First-principles data

Within vdW-DF2, RbLiSO₄ (space group F-43m, no. 216) is found to have a bulk elastic modulus of 43 GPa.
NaBa₂TlI₆ (space group R3, no. 146) was studied in DFT (PBEsol), where its shear modulus (VRH average) equals 2.97 GPa, its isotropic Young's modulus in the Voigt–Reuss–Hill (VRH) scheme equals 8.30 GPa, its single-crystal elastic constant C11 equals 18.75 GPa, its single-crystal elastic constant C12 equals 13.54 GPa and its single-crystal elastic constant C13 equals 11.72 GPa.